Task: estimate the PBEsol ΔSCF on r2SCAN+rVV10 geometries result for a surface Ru atom (bonded to 6 Al and 4 Ru, and to 3 C of the adsorbate; 0.2 Å above the adsorbate-free surface's top heavy atom) beside reacted MgCp2 (split into C5H5Mg (on Al and Ru) and C5H5 (on Ru)) on bare RuAl(110) (coverage 1.00 per nm²) (remark: its lab check passed, but had no case like this; other products may be lower).
Answer: core-level Ru 3d5/2 binding-energy shift (relative to the substrate's own line) 0.60 eV